## Ca$_2$GaPt$_2$Sn$_3$ (space group Cm, no. 8), (010) slab, 6.6 Å film
DFT (PBEsol) results
workfunction: 3.94 eV

## Ag$_2$NiZn$_5$ (space group I4/mmm, no. 139), (100) slab, 4.0 Å film
DFT (PBEsol) results
workfunction: 4.24 eV

## Nb2VC2 (space group C2/m), (001) surface, 22.1 Å film
HISS results
workfunction: 2.95 eV

## Au$_2$Ga$_2$ScY (space group P$\bar{3}$m1, no. 164), (11$\bar{2}$0) slab, 6.6 Å film
DFT (r2SCAN) results
workfunction: 4.34 eV

## MgZnBi (space group C2/m), sheet, 3 layers
r2SCAN+D3(BJ) results
workfunction: 4.02 eV

## InPtSr, (001) slab, about 14 Å thick (on the ordered crystal's own axes), with Cu for the outermost Pt
hybrid DFT (HSE06) results
workfunction: 3.34 eV

## Rh$_2$Ru (space group I4/mmm, no. 139), (001) slab, 22.7 Å film
hybrid DFT (HSE06) results
workfunction: 4.76 eV

## Pt3AgGa2 (space group P4/mmm), (110) surface, 4.0 Å film
DFT (r2SCAN) results
workfunction: 4.72 eV

## Pt3TeS4Se, P substituting for S (site 1 of 2) in a sheet, 1 in 16
MS0 results
remark: doubtful
workfunction: 5.05 eV

## Ba$_2$PdSr$_3$ (space group Immm, no. 71), (100) slab, 11.0 Å film
rMS-RPBEl results
workfunction: 2.35 eV

## FeScSi (space group I4/mmm, no. 139), (100) slab, 3.8 Å film
DFT (PBEsol) results
workfunction: 3.60 eV

## Ag$_5$Pt$_3$ (space group P4/mmm, no. 123), (110) slab, 9.9 Å film
DFT (r2SCAN) results
workfunction: 4.71 eV

## Ag$_7$Cu$_2$ (space group P$\bar{3}$m1, no. 164), (10$\bar{1}$0) slab, 9.8 Å film
DFT (r2SCAN) results
workfunction: 4.29 eV

## HfTi2C2N (space group P3m1), (11-20) surface, 7.8 Å film
DFT (PBEsol) results
workfunction: 3.63 eV

## MoRhTi$_3$ (space group Cmcm, no. 63), (001) slab, 4.4 Å film
DFT (PBEsol) results
workfunction: 4.37 eV

## CoNi$_2$Ru (space group R$\bar{3}$m, no. 166), (11$\bar{2}$0) slab, 5.1 Å film
DFT (r2SCAN) results
remark: doubtful
workfunction: 4.45 eV

## HfP$_2$Sb$_2$Zr$_3$ (space group P3m1, no. 156), (11$\bar{2}$0) slab, 7.6 Å film
DFT (r2SCAN) results
workfunction: 4.05 eV

## Mg$_2$O$_8$V$_3$ (space group C2/m, no. 12), (100) slab, 4.9 Å film
DFT (PBEsol) results
workfunction: 2.51 eV

## Rh$_2$YZn$_2$ (space group P4/mbm, no. 127), (100) slab, 7.2 Å film
hybrid DFT (HSE06) results
remark: doubtful
workfunction: 4.19 eV

## Sr2BiF2, (101) film, about 8 Å thick (on the ordered crystal's own axes), with Cl for the outermost F
hybrid DFT (HSE06) results
remark: doubtful: this k-mesh is coarse for a metal
workfunction: 2.80 eV

## MoSi$_2$Ta$_3$ (space group Fmm2, no. 42), (110) slab, 4.3 Å film
vdW-DF3-opt2 results
remark: doubtful
workfunction: 4.23 eV

## Au$_5$InSb$_2$ (space group P2$_1$/m, no. 11), (100) slab, 9.7 Å film
hybrid DFT (HSE06) results
workfunction: 4.57 eV

## In$_5$La$_6$Zn (space group Cmmm, no. 65), (010) slab, 16.4 Å film
hybrid DFT (HSE06) results
remark: doubtful: the cells may differ in a second way, such as a distortion that only some of them made, so their differences needn't come from the stated change
workfunction: 3.06 eV

## AlW$_2$, (11$\bar{2}$0) slab, about 13 Å thick ({110} on the underlying cubic axes), with Cu for the outermost Al
DFT (r2SCAN) results
workfunction: 4.84 eV

## N$_2$TaW (space group Cmc2$_1$, no. 36), (110) slab, 4.1 Å film
DFT (PBEsol) results
workfunction: 3.61 eV

## FrCrSe2 (space group R-3m), (11-20) surface, 5.8 Å film
DFT (PBEsol) results
workfunction: 3.03 eV

## AlInSc (space group P$\bar{6}$m2, no. 187), (11$\bar{2}$0) slab, 9.3 Å film
r2SCAN+D3(BJ) results
workfunction: 4.15 eV

## RhCoZnSn (space group F-43m), (110) surface, 4.3 Å film
HISS results
remark: doubtful
workfunction: 4.45 eV

## Hf3ZrC2N2 (space group C2/m), (010) surface, 4.9 Å film
hybrid DFT (HSE06) results
workfunction: 3.26 eV

## CoSn$_2$ (cobalt distannide), (100) slab, about 13 Å thick, with Ge for the outermost Sn
DFT-LDA results
workfunction: 4.56 eV

## PtAg3, (010) film, about 8 Å thick ({110} on the underlying cubic axes), with Au for the outermost Ag
BEEF-vdW results
workfunction: 5.25 eV

## InSn$_3$, (0001) slab, about 11 Å thick, with Ga for the outermost In
DFT (r2SCAN) results
workfunction: 4.21 eV